DFT results

We ran r2SCAN meta-GGA on IrCoZn6 (space group Pmm2) and found that its density of electronic states g(E) within roughly 0.4 eV on either side of the Fermi level is 0.413 states/eV per atom.